{"compound": "ZnIn2Te4", "space_group": "I-4, #82", "method": "the Wannier-Mott model (on r2SCAN's masses and permittivity)", "exciton Bohr radius (Wannier-Mott model) [Å]": 51.1, "exciton binding energy in the hydrogenic Wannier model [eV]": 0.016}
{"compound": "Li3CuZn2Te3Se", "space_group": "Cmc21", "method": "the Wannier-Mott model (on r2SCAN's masses and permittivity)", "exciton Bohr radius (Wannier-Mott model) [Å]": 32.5, "exciton binding energy in the hydrogenic Wannier model [eV]": 0.031}